First-principles data

formula & space group & case & theory & result \\
\hline
Nb2ReZn & P4/mmm & - & GGA-PBEsol & density of states within about 0.2 eV of the Fermi level 0.682 states/eV per atom; mean Fermi velocity 3.722 10⁵ m/s; shear modulus (Hill average) 70.93 GPa; Young's modulus (Hill average) 190.9 GPa; elastic constant C11 300.7 GPa; elastic constant C12 173.2 GPa \\
In$_{3}$AsS$_{3}$ & Cm & +1.5% [001] uniaxial strain & r²SCAN+D4 & energy relative to the unstrained cell 0.962 meV/atom; uniaxial stress, positive in tension 0.742 GPa \\